HSE06 ΔSCF on r2SCAN+rVV10 geometries run on hydroxylated monoclinic HfO2(-111) slab carrying 2.3 terminal OH groups, 2.3 bridging OH groups and 2.3 H2O molecules per square nanometer of surface, Br atom (bonded to Hf of the surface; accepting 2 H bonds from O) of reacted HBr (split into Br (on Hf) and H (on O)), coverage 0.76 per nm² (remark: not checked against measurements; other products may be lower) finished: Br 3d5/2 XPS chemical shift referenced to the Br atom bonded to H in the free HBr molecule = -4.06 eV
r2SCAN ΔSCF on r2SCAN+rVV10 geometries run on pristine cobalt (0001) substrate, Br atom (in BrSi; bonded to Si) of reacted SiBr4 (split into BrSi (on Co) and 3 × Br (on Co)), coverage 1.19 per nm² (remark: not checked against measurements; other products may be lower) finished: Br 3d5/2 binding energy shift relative to Br bonded to Si in gas-phase SiBr4 (work function of the adsorbate-free surface added) = -2.20 eV, Br 3d5/2 BE shift, initial-state part (adsorbate-free surface WF added, reference: Br bonded to Si in gas-phase SiBr4) = 0.17 eV, electronic relaxation part of the work-function-corrected bromine 3d5/2 XPS shift vs. Br attached to Si in SiBr4 vapour (Φ of the adsorbate-free surface added) = -2.37 eV
HSE06 ΔSCF on r2SCAN+rVV10 geometries run on bare β-Ga2O3(010), Br atom (bonded to 2 Ga of the surface) of reacted HBr (split into Br (on Ga) and H (on O)), coverage 0.73 per nm² (remark: not checked against measurements; the surface is metastable, as it has a lower form; other products may be lower) finished: Br 3d5/2 XPS chemical shift referenced to the Br atom bonded to H in the free HBr molecule = -1.59 eV